Computed values

Within r²SCAN, Al1 B1 Co1 (I-4m2, no. 119) is found to have a net moment of 0.00 μB/atom. Cs2KMoOF5 (I4mm) was studied in r²SCAN (remark: the magnetic order is undecided), where its net moment equals 0.00 μB/atom. Within r2SCAN+U+rVV10, Co1 O6 P1 Sb1 (P21/c, no. 14) is found to have an energy of formation of -1.87 eV/atom. The (111) facet of Be1 Mn2 Si3 (P4mm, no. 99) (non-spin-polarized) was studied in r²SCAN (remark: may be polar), where its surface energy equals 2.54 J/m2. Within r2SCAN+U, Ba1 K1 La1 O9 Re1 Ti2 (P4mm, no. 99) is found to have a shear modulus of 110 GPa and a Young's modulus of 277 GPa. Al3 Ni1 O5 (P2/m, no. 10) was studied in r2SCAN+U, where its net moment equals 0.00 μB/atom. Al20 Co3 Fe5 (Amm2, no. 38) was studied in r²SCAN, where its energy of formation equals -0.30 eV/atom. As2 Au1 Cl2 Cu5 Li6 O1 (P4/mmm, no. 123) was studied in r²SCAN, where its net moment equals 0.00 μB/atom. Fe1 Nb2 (Pmmm, no. 47) was studied in r²SCAN, where its volume equals 15.8 Å³/atom. Fe8 Nb3 Zr1 (P-3m1, no. 164) was studied in r²SCAN, where its bulk modulus equals 158 GPa. Within r²SCAN, B1 Sc4 (Cmcm, no. 63) is found to have a density of 3.06 g/cm³, an energy above competing phases of 165 meV/atom, a cohesive energy of 4.57 eV/atom and a states at Fermi level of 0.51 per eV per atom. K2Na2CdSbAs (R3m) was studied in r²SCAN, where its bulk modulus equals 16 GPa.